Simulation summary

tetragonal TiHf$_{2}$O$_{6}$ in P4$_{2}$/mnm | r²SCANh | magnetic moment per atom: 0.00 μB/atom
monoclinic V$_{2}$CuCs$_{2}$O$_{8}$ in P2$_{1}$ | r²SCAN+U (remark: the magnetic order is undecided) | magnetic moment per atom: 0.08 μB/atom
orthorhombic Cr$_{2}$Ca$_{3}$Sr$_{2}$O$_{7}$ in Immm | r2SCAN | magnetic moment per atom: 0.00 μB/atom
Lu2HfSnS6 in R3 | r²SCAN+rVV10 | magnetic moment per atom: 0.00 μB/atom
Ca6Mg2As2Te5 in R-3m | r²SCAN+rVV10 | magnetic moment per atom: 0.00 μB/atom
tetragonal Nb$_{2}$Sc$_{2}$SrBa$_{3}$O$_{11}$ in P4/mmm | r2SCAN | magnetic moment per atom: 0.00 μB/atom
orthorhombic ScK$_{3}$As$_{2}$ in Ibam | r2SCAN | magnetic moment per atom: 0.00 μB/atom
trigonal Re$_{2}$NiO$_{8}$ in P$\bar{3}$m1 | r²SCAN+U (remark: the magnetic order is undecided) | magnetic moment per atom: 0.18 μB/atom
triclinic Mo$_{6}$NbS$_{8}$ in P1 | r2SCAN (remark: the magnetic order is undecided) | magnetic moment per atom: 0.07 μB/atom
monoclinic Sc$_{5}$Te$_{8}$ in C2/m | r²SCAN+rVV10 | magnetic moment per atom: 0.00 μB/atom
tetragonal Mo$_{3}$SClF$_{23}$ in I4mm | optB86b-vdW | magnetic moment per atom: 0.00 μB/atom
rhombohedral RhY$_{2}$Se in R$\bar{3}$m | r2SCAN | magnetic moment per atom: 0.00 μB/atom